DFT results

1. the gas-phase reaction Co(dmae)3 → Co(dmae)2 + dmae, dmae: 2-dimethylaminoethoxo: r²SCAN-D4//PBE0-D3(BJ) (remark: not checked against measurements; a ground state's spin is unsure) bond-breaking enthalpy at 298 K 154.7 kJ/mol